Simulation summary

Crystal, Case, Method, Remark, Result
"Br-covered Mo(100) at a coverage of 1.3 Br atoms/nm², starting from the clean surface", "reaction HBr(g) → Br(surface) + 1/2 H2(g), 0.79 nm² slab cell", r2SCAN+rVV10, "this method missed its lab check; a rebuilt layer, which a real surface needn't reach; r2SCAN+rVV10's magnetism here may be an artefact", mean reaction energy (from zero up to this coverage) -2.74 eV
initially bare surface of amorphous Al2O3 with sulfur replacing 5.4 oxygen atoms per square nanometer, "reaction O(surface) + H2S(g) → S(surface) + H2O(g), 1.11 nm² slab cell", r2SCAN+rVV10, "not checked against measurements; a rebuilt layer, which a real surface needn't reach; one patch of a glass that a learned potential made", mean reaction energy (from zero up to this coverage) 0.58 eV; mean reaction energy (from 2.7 per nm² up to this coverage) 0.83 eV
"rearranged form of fluorinated wurtzite ZnO(10-10), with F, after replacing 2.2 O per nm² by 2 F each", "reaction O(surface) + F2(g) → 2 F(surface) + 1/2 O2(g), 1.34 nm² cell", rev-vdW-DF2//r2SCAN+rVV10, "not checked against measurements; a rebuilt layer, which a real surface needn't reach", mean reaction energy (from zero up to this coverage) -3.70 eV
"Cl-covered Au(100) at a coverage of 8.9 Cl atoms/nm², starting from the clean surface", "reaction 1/2 Cl2(g) → Cl(surface), 1.34 nm² slab cell", r2SCAN+rVV10, "this method missed its lab check; a rebuilt layer, which a real surface needn't reach", mean reaction energy (from zero up to this coverage) -1.17 eV; mean reaction energy (from 5.9 per nm² up to this coverage) -0.53 eV
amorphous HfO2 with 6.7 OH/nm² after adsorption of 3.3 HCl/nm², "reaction HCl(g) → HCl(surface, split or whole), 1.20 nm² slab cell", RPBE//r2SCAN+rVV10, "not checked against measurements; a rebuilt layer, which a real surface needn't reach; one patch of a glass that a learned potential made", mean reaction energy (from 1.7 per nm² up to this coverage) -0.25 eV
"bare 2×1-reconstructed diamond(100), dimers symmetric, following chlorine adsorption to 15.8 × 10¹⁴ cm⁻²", "reaction HCl(g) → Cl(surface) + 1/2 H2(g), 1.01 nm² slab cell", rev-vdW-DF2//r2SCAN+rVV10, "r2SCAN+rVV10 missed its lab check on metals; a rebuilt layer, which a real surface needn't reach; r2SCAN+rVV10's magnetism here may be an artefact", mean reaction energy (from zero up to this coverage) -0.05 eV
"initially bare VN(100), after replacing 1.5 N per nm² by 3 Cl each", "reaction N(surface) + 3 HCl(g) → 3 Cl(surface) + NH3(g), 0.67 nm² slab cell", rev-vdW-DF2//r2SCAN+rVV10, not checked against measurements; its electronic state is in doubt, mean reaction energy (from zero up to this coverage) -2.31 eV
"HF-exposed β-Si3N4(0001) with 6.0 NH2/nm² and 6.0 NH/nm², after 2.7 HF/nm² had adsorbed", "reaction HF(g) → HF(surface, split or whole), 1.50 nm² slab cell", r2SCAN+rVV10, not checked against measurements, mean reaction energy (from 1.3 per nm² up to this coverage) -1.05 eV
"S-covered Ru(10-10) at a coverage of 8.7 S atoms/nm², starting from the clean surface", "reaction H2S(g) → S(surface) + H2(g), 0.92 nm² slab cell", r2SCAN+rVV10, this method missed its lab check; r2SCAN+rVV10's magnetism here may be an artefact, mean reaction energy (from zero up to this coverage) -2.63 eV
"F-covered Rh(111) at a coverage of 16.1 F atoms/nm², starting from the clean surface", "reaction HF(g) → F(surface) + 1/2 H2(g), 0.75 nm² slab cell", rev-vdW-DF2//r2SCAN+rVV10, "r2SCAN+rVV10 missed its lab check; a rebuilt layer, which a real surface needn't reach; r2SCAN+rVV10's magnetism here may be an artefact", mean reaction energy (from zero up to this coverage) 0.53 eV
"reconstructed hydroxylated tetragonal SrTiO3(001), SrO-terminated, with OH bridging two Sr and lattice OH, after adsorbing 0.8 HCl per nm²", "reaction HCl(g) → HCl(surface, split or whole), 1.21 nm² slab cell", rev-vdW-DF2//r2SCAN+rVV10, "not checked against measurements; a rebuilt layer, which a real surface needn't reach", mean reaction energy (from zero up to this coverage) -1.91 eV
"GaN(10-10), with one NH2 on each top Ga and one H on each top N, after replacing 6.1 NH2 per nm² by Br", "reaction NH2(surface) + HBr(g) → Br(surface) + NH3(g), 0.99 nm² cell", HSE06//r2SCAN+rVV10, not checked against measurements, mean reaction energy (from zero up to this coverage) -0.85 eV; mean reaction energy (from 4.1 per nm² up to this coverage) -0.46 eV
"F-covered Ag(111) at a coverage of 6.9 F atoms/nm², starting from the clean surface", "reaction 1/2 F2(g) → F(surface), 0.86 nm² slab cell", r2SCAN+rVV10, this method missed its lab check, mean reaction energy (from zero up to this coverage) -2.75 eV; mean reaction energy (from 4.6 per nm² up to this coverage) -2.49 eV
"initially bare NiSi(010), in the setting Pnma, whose b is the shortest axis, after adsorbing 7.1 N per nm²", "reaction N(g) → N(surface), 1.13 nm² cell", r2SCAN+rVV10, "not checked against measurements; a rebuilt layer, which a real surface needn't reach; the starting surface has a lower form", mean reaction energy (from zero up to this coverage) -6.00 eV
"F-covered AlN(10-10) at a coverage of 6.5 F atoms/nm², starting from the clean surface", "reaction 1/2 F2(g) → F(surface), 0.93 nm² slab cell", r2SCAN+rVV10, "not checked against measurements; a rebuilt layer, which a real surface needn't reach", mean reaction energy (from 4.3 per nm² up to this coverage) -5.42 eV
"α-quartz SiO2(10-10) with 7.6 vicinal silanols per nm², after replacing 0.8 OH per nm² by F", "reaction OH(surface) + 1/2 F2(g) → F(surface) + 1/2 O2(g) + 1/2 H2(g), 1.31 nm² slab cell", rev-vdW-DF2//r2SCAN+rVV10, not checked against measurements, mean reaction energy (from zero up to this coverage) -0.40 eV